DFT results

r²SCAN molecular dynamics predicts that the recoil ejection of HfF from the surface of rearranged form of amorphous HfO2 with F, then modified (O replaced by 2 F: 3.3 per nm²) (15.31 eV recoil of HfF as a whole along the outward surface normal, 1 Hf-O and 5 Hf-F bonds to the surface, Hf 2.21 Å below the highest atom, 1.19 nm² cell, 0 K, single trajectory, departing fragment = kicked atoms plus any ligands still attached, minus any atoms that broke away) (remark: may be off, as the trajectory didn't conserve energy well; a learned potential made the glass) has a normal kinetic energy of the departing fragment at 140.55 fs of 4.24 eV, a normal kinetic energy of the departing fragment at 164.54 fs of 4.91 eV, a normal kinetic energy of the departing fragment at 188.53 fs of 5.03 eV, a normal kinetic energy of the departing fragment at 209.53 fs of 4.63 eV and a normal kinetic energy of the departing fragment at 236.53 fs of 3.35 eV.